Q: What does HISS give for CsHTe [P21/m]?
A: The electron effective mass is 0.45 electron masses.

Task: estimate the r2SCAN result for Ca3Ga3Si2SbO14 [P321] (+3% biaxial strain in the (0001) plane, other dimensions held).
Answer: electron effective mass 0.44 electron masses

Task: estimate the r2SCAN result for K2MnS2 [Ibam].
Answer: electron effective mass 3.25 electron masses

Q: What does BEEF-vdW give for YTaN2O [P4mm, No. 99]?
A: The electron effective mass is 0.32 electron masses.

Task: estimate the LAK result for Th4N2Sb2SO [C222, No. 21].
Answer: electron effective mass 0.45 electron masses

Task: estimate the HSE06 result for AgSeO2F [P21/m] (on the lattice of NaSeO2F).
Answer: electron effective mass 1.07 electron masses

Task: estimate the PBEsol result for Zn5SeTe4 [Cm, No. 8].
Answer: electron effective mass 0.08 electron masses

Task: estimate the r2SCAN+D3(BJ) result for CAl4Cl6O [R3m] (at 1 GPa) (remark: doubtful).
Answer: electron effective mass 1.41 electron masses

Q: What does r2SCAN give for Cd2SnSiAs2Sb2 [P1, No. 1] (remark: doubtful: the gap is so narrow that the bands may be inverted)?
A: The electron effective mass is 0.03 electron masses.

Task: estimate the r2SCAN+D3(BJ) result for tungsten selenide (WSe2) [P-6m2, No. 187] (at p = 4 GPa).
Answer: electron effective mass 0.50 electron masses

Task: estimate the LDA result for K2CuCl3 [I4/mmm].
Answer: electron effective mass 0.43 electron masses

Task: estimate the SCAN result for a sheet of InGa2TeSe2.
Answer: electron effective mass 0.17 electron masses